DFT results

DFT (PBEsol) gives CrFeCuIn intermetallic (#99) (at 4 GPa) (remark: not the ground state) a cell parameter a of 3.094 angstrom, a lattice parameter c of 5.689 angstrom, a theoretical density of 8.729 g/cm³, a ⟨dNN⟩ of 2.523 angstrom, a shortest Cu–X distance (X in the first shell) of 2.501 angstrom and a longest Cu bond length in the first coordination shell of 3.094 angstrom.

SevenNet-l3i5 (machine-learned potential) gives C1 Mg3 Te1 (#221) (biaxially strained by +1.2% in the (001) plane) an elastic strain energy of 2.558 meV atom⁻¹ and a mean in-plane stress (negative in compression) of 1.850 GPa.

r2SCAN meta-GGA gives Cr2VWMn4 (R-3m) (remark: doubtful: it includes the strain energy of another functional's geometry) an E_f of 0.27 eV/atom.

PBE+U gives copper cobalt oxide (Cu₅CoO₄) (#41) a cell parameter a of 4.709 angstrom, a b-axis length of 10.29 angstrom and a lattice parameter c of 10.31 angstrom.

GFN1-xTB (tight binding) predicts that ordered Hf₀.₂₅Ti₀.₇₅N (#221) has a shear modulus (VRH average) of 112.0 GPa, an E_VRH of 287.5 GPa, a C11 of 395.4 GPa, a C12 of 134.4 GPa and a C44 of 101.1 GPa.

rev-vdW-DF2 gives Ge2 Te5 Y2 (#164) (biaxially strained by +1.5% in the (0001) plane) a cell parameter a of 4.360 angstrom, a lattice parameter c of 17.23 angstrom, a theoretical density of 5.626 g/cm³, a ⟨dNN⟩ of 3.005 angstrom, a shortest Ge–X distance (X in the first shell) of 3.015 angstrom and a longest Ge bond length in the first coordination shell of 3.046 angstrom.

DFT (PBEsol) gives barium zirconium titanium oxide (Ba₃ZrTi₂O₉) (#99) (uniaxial [100] strain of +1%) a calculated Eg of 1.75 eV.

PET-OMAD-S (machine-learned potential) predicts that chalcopyrite AgAlTe₂ (uniaxial [100] strain of -1.5%) has an elastic strain energy of 0.619 meV atom⁻¹ and a tension-positive uniaxial stress of -0.447 GPa.

r2SCAN meta-GGA predicts that Ni₇Al₂Sn₂ intermetallic (#187) (remark: doubtful: it includes the strain energy of another functional's geometry) has an E_f of -0.25 eV/atom.

DFT (PBEsol) gives IrO2 (P42/mnm) (-3% uniaxial strain along [001]) a cell parameter a of 4.518 angstrom, a lattice parameter c of 3.056 angstrom, a theoretical density of 11.94 g/cm³, a ⟨dNN⟩ of 1.951 angstrom, a shortest O–X distance (X in the first shell) of 1.951 angstrom and a longest O bond length in the first coordination shell of 1.971 angstrom. Experiment gives unstrained IrO2 (rutile, P42/mnm) a = 4.49, c = 3.14 Å. Experiment gives unstrained IrO2 (tetragonal, P42/mnm) a density of 11.7 g/cm³ (298 K).

MACE-MPA-0 (machine-learned potential) predicts that ordered K₁.₅Rb₁.₅Bi (#187) has a compression modulus of 10 GPa.

GFN1-xTB (tight binding) gives niobium molybdenum sulfide (NbMoS₄) (#187) (uniaxial [11̄00] strain of +0.5%) an average volume per atom of 17.1 Å^3/atom.

DFT (PBEsol) predicts that B20 RuSi has a compression modulus of 230 GPa.

SevenNet-l3i5 (machine-learned potential) predicts that Ni₃Au₂Cd₃ intermetallic (#47) has an E_f of 0.00 eV/atom.

DFT (PBEsol) predicts that ordered Zr₀.₅Ti₀.₅Si (#47) has a density of electronic states g(E) within roughly 0.2 eV on either side of the Fermi level of 0.507 states/eV per atom, a Fermi velocity averaged over the Fermi surface of 4.717 10⁵ m/s, a shear modulus (VRH average) of 51.30 GPa, an E_VRH of 136.3 GPa, a νH of 0.329 and a longitudinal wave velocity of the polycrystalline aggregate of 6.267 km/s.

DFT (PBE) gives ordered Mg₀.₅Cd₀.₅Te (#160) (biaxially strained by +0.75% in the (0001) plane) a direction-averaged hole mass mh (harmonic mean) of 0.260 m₀.

r2SCAN meta-GGA gives Co1 Ge1 Pt3 Si3 (#6) ((001) in-plane biaxial strain of -1.5%, no out-of-plane cell relaxation) a ⟨dNN⟩ of 2.348 angstrom, a shortest Si–X distance (X in the first shell) of 2.304 angstrom and a longest Si bond length in the first coordination shell of 2.697 angstrom.

DFT (PBEsol) predicts that silver cobalt oxide (AgCoO₄) (#38) has a theoretical density of 6.133 g/cm³, a ⟨dNN⟩ of 1.927 angstrom, a cell parameter a of 4.109 angstrom, a b-axis length of 2.838 angstrom, a lattice parameter c of 10.72 angstrom and a mean bond length between the Co site and its 4 nearest neighbours of 1.839 angstrom.

vdW-DF-cx gives S6 Se1 Sn2 Ta1 Te1 V1 (#156) (biaxially strained by +0.8% in the (0001) plane) (remark: doubtful: it includes the strain energy of another functional's geometry) an elastic strain energy of 5.692 meV atom⁻¹.

AM05 predicts that yttrium phosphide (YP) (#225) has an E_f of -1.69 eV/atom. As measured, it has a formation enthalpy of -1.6 eV/atom (NaCl type).

DFT-LDA gives calcium tin oxide (CaSnO₃) (#160) a cell parameter a of 5.622 angstrom, a lattice parameter c of 7.065 angstrom, a theoretical density of 5.327 g/cm³, a ⟨dNN⟩ of 2.064 angstrom, a shortest O–X distance (X in the first shell) of 1.985 angstrom and a longest O bond length in the first coordination shell of 2.041 angstrom. When CaSnO3 (perovskite type, Pnma) is measured, the density is 5.572 g/cm³ (X-ray cell volume).

PBE+U gives Cs1 Fe1 Ge3 O8 (#5) a magnetic moment of 0.00 μB per atom.

DFT (PBEsol) predicts that rock salt CsF (at 2 GPa) has an electron effective mass of 0.57 m₀.

DFT (PBEsol) predicts that ordered Sc₀.₆In₀.₄N (#139) (remark: without LO-TO splitting) has a top zone-centre optical mode of 613 cm⁻¹.

DFT (PBEsol) predicts that a sheet of TiVSe2Te2 (+2% biaxial strain in its plane) has a calculated Eg of 0.00 eV.

DFT (PBEsol) gives cubic perovskite CsCdF3 (Pm-3m) (+2% biaxial strain in the (001) plane, other dimensions held) a mean in-plane stress (negative in compression) of 2.652 GPa.

GFN1-xTB (tight binding) predicts that SnGe (F-43m) (-1.5% biaxial strain in the (110) plane, other dimensions held) has an elastic strain energy of 5.795 meV atom⁻¹ and a mean in-plane stress (negative in compression) of -2.307 GPa.

CHGNet 0.3.0 (machine-learned potential) gives Fe6Co5Ni (Cmmm) (+1% biaxial strain in the (001) plane, other dimensions held) (remark: doubtful: it relaxed to a cell whose proportions differ from the given one's by over 8%) an elastic strain energy of 2.223 meV atom⁻¹ and a mean in-plane stress (negative in compression) of 3.129 GPa.

HSE03 gives ordered CaHf₀.₅Zr₀.₅O₃ (#123) a calculated Eg^dir of 5.188 eV.

DFT (PBE) gives ordered Hf₀.₅Ti₀.₅Si₂ (#22) a density of electronic states g(E) within roughly 0.2 eV on either side of the Fermi level of 0.352 states/eV per atom.

vdW-DF-cx predicts that As2 Cl2 Na3 V1 (#42) (at 2 GPa) (remark: doubtful: the gap is so narrow that the bands may be inverted) has a direction-averaged hole mass mh (harmonic mean) of 0.374 m₀.

HSEsol predicts that a sheet of CoCl2 (+2% uniaxial strain in its plane, at right angles to a shortest lattice vector, other dimensions held) has a magnetic moment of 1.00 μB per atom.